Calculated properties

When CaCu2GeS2Te2 in Fmm2 is calculated with SevenNet-l3i5 (machine-learned potential), the bulk modulus K is 45 GPa.